Within HSE06, the (001) facet of monoclinic Ti2Cr2C3 in C2/m, no. 12 (4.8 Å thick film) is found to have a density of states within about 0.2 eV of the Fermi energy of 0.358 states/eV per atom. Within LDA, the (110) facet of tetragonal Zr5Zn4Ga in P4/mmm, no. 123 (8.7 Å thick film) is found to have a density of states within about 0.2 eV of the Fermi energy of 0.927 states/eV per atom. The (010) facet of orthorhombic BaAg5Ga2 in Immm, no. 71 (3.8 Å thick film) was studied in r2SCAN, where its density of states within about 0.2 eV of the Fermi energy equals 0.413 states/eV per atom. Within PBEsol, the (110) facet of cubic LaYNiCu in F-43m, no. 216 (7.3 Å thick film) is found to have a density of states within about 0.2 eV of the Fermi energy of 0.894 states/eV per atom. Within HISS, the (100) facet of tetragonal HfNb2Ga2 in P4/mbm, no. 127 (7.0 Å thick film) is found to have a density of states within about 0.2 eV of the Fermi energy of 0.809 states/eV per atom. The (001) facet of orthorhombic Ta5NbMo6 in Immm, no. 71 (13.5 Å thick film) was studied in r2SCAN+SOC, where its density of states within about 0.2 eV of the Fermi energy equals 0.782 states/eV per atom. The (100) facet of orthorhombic SrAuIn in Pnma, no. 62 (3.8 Å thick film) was studied in PBEsol, where its density of states within about 0.2 eV of the Fermi energy equals 0.843 states/eV per atom. Within r2SCAN, the (001) facet of tetragonal MgHfSb in P4/nmm, no. 129 (7.3 Å thick film) (remark: doubtful) is found to have a density of states within about 0.2 eV of the Fermi energy of 0.339 states/eV per atom. The (110) facet of tetragonal NbRuCu in I4mm, no. 107 (11.4 Å thick film) was studied in BEEF-vdW, where its density of states within about 0.2 eV of the Fermi energy equals 0.646 states/eV per atom. The (100) facet of orthorhombic Pd3Se in Cmcm, no. 63 (3.8 Å thick film) was studied in optB88-vdW, where its density of states within about 0.2 eV of the Fermi energy equals 0.976 states/eV per atom. Within vdW-DF2, the (100) facet of monoclinic Zr2Mo3Ge4 in P2_1/c, no. 14 (12.8 Å thick film) is found to have a density of states within about 0.2 eV of the Fermi energy of 0.740 states/eV per atom. Within HSE12, the (11-20) facet of trigonal Zr2O in P-3m1, no. 164 (8.2 Å thick film) is found to have a density of states within about 0.2 eV of the Fermi energy of 0.348 states/eV per atom. The (100) facet of tetragonal La2SnO in P4/nmm, no. 129 (9.4 Å thick film) was studied in r2SCAN+D3(BJ), where its density of states within about 0.2 eV of the Fermi energy equals 0.349 states/eV per atom. The (10-10) facet of trigonal HgBi2 in P-3m1, no. 164 (11.7 Å thick film) was studied in HISS+SOC, where its density of states within about 0.2 eV of the Fermi energy equals 0.356 states/eV per atom. Within r2SCAN+rVV10, a sheet of monoclinic SbSe in C2/m, no. 12 (layer count 1) is found to have a density of states within about 0.2 eV of the Fermi energy of 0.016 states/eV per atom. Within r2SCAN, hexagonal TiPdIn in P6_3/mmc, no. 194 is found to have a density of states within about 0.2 eV of the Fermi energy of 0.712 states/eV per atom. Within HISS, the (001) surface of Ca6Pt5Au in Immm (14.7 Å film) is found to have a density of states within about 0.2 eV of the Fermi energy of 0.172 states/eV per atom. Within mTASK, Ti3Ir2Zn3 in P-62m is found to have a density of states within about 0.2 eV of the Fermi energy of 0.512 states/eV per atom. The (100) surface of Ni3B in Cmcm (5.4 Å film) was studied in PBEsol, where its density of states within about 0.2 eV of the Fermi energy equals 0.975 states/eV per atom. A (100) film of Y2RhSi2 (roughly 13 angstroms thick, using the ordered phase's crystallographic axes, outermost yttrium atoms replaced by lanthanum) was studied in r2SCAN, where its density of states within about 0.2 eV of the Fermi energy equals 0.601 states/eV per atom. The (10-10) facet of trigonal SrAu2AgAl2 in P-3m1, no. 164 (11.5 Å thick film) was studied in TM, where its density of states within about 0.2 eV of the Fermi energy equals 0.518 states/eV per atom. Within optB86b-vdW, the (110) facet of tetragonal WFe2Al in P4/mmm, no. 123 (8.1 Å thick film) is found to have a density of states within about 0.2 eV of the Fermi energy of 0.681 states/eV per atom. rhombohedral Y4Ag2InGa in R-3m, no. 166 was studied in LDA, where its density of states within about 0.2 eV of the Fermi energy equals 0.874 states/eV per atom. Within HSE06, the (100) facet of tetragonal Nb8Co in I4/mmm, no. 139 (14.4 Å thick film) is found to have a density of states within about 0.2 eV of the Fermi energy of 0.754 states/eV per atom, a spin polarization around the Fermi energy of 5.50 % and a maximum local spin moment of 1.896 μ_B. Within r2SCAN, orthorhombic KGa in Pnma, no. 62 (remark: doubtful) is found to have a density of states within about 0.2 eV of the Fermi energy of 0.138 states/eV per atom. Within PBEsol, the (001) facet of monoclinic HfTi4C2N3 in C2/m, no. 12 (4.8 Å thick film) is found to have a density of states within about 0.2 eV of the Fermi energy of 0.365 states/eV per atom. Within r2SCAN, the (001) surface of NbNiGe in I4/mmm (12.9 Å film) is found to have a density of states within about 0.2 eV of the Fermi energy of 0.767 states/eV per atom. rhombohedral RuNi2Cu2 in R-3m, no. 166 was studied in HSE06, where its density of states within about 0.2 eV of the Fermi energy equals 0.465 states/eV per atom. Within HSE06, the (100) surface of Pd4Ag3Ga in I4/mmm (8.3 Å film) is found to have a density of states within about 0.2 eV of the Fermi energy of 0.218 states/eV per atom. Within SOGGA, the (010) facet of monoclinic NiPS in P2_1/c, no. 14 (10.9 Å thick film) is found to have a density of states within about 0.2 eV of the Fermi energy of 0.373 states/eV per atom. Within LDA, a (0001) film of RhPd (t_film ≈ 9 Å, surface ∥ parent {0001}_hex) is found to have a density of states within about 0.2 eV of the Fermi energy of 1.726 states/eV per atom. A (101) film of CuInSn (around 11 Å thick, {111} surface in the parent cubic setting) was studied in v2-sregTM (remark: doubtful), where its density of states within about 0.2 eV of the Fermi energy equals 0.381 states/eV per atom.